First-principles data

iodosodalite (Na₄Al₃Si₃O₁₂I)
functional: r2SCAN meta-GGA
NN Si–O separation: 1.62 Å
NN Al–O separation: 1.74 Å
NN Na–O separation: 2.34 Å
NN Na–I separation: 3.10 Å

GaCrO₃ [C2/c]
functional: r2SCAN+U
NN Ga–O separation: 1.82 Å
NN Cr–O separation: 1.93 Å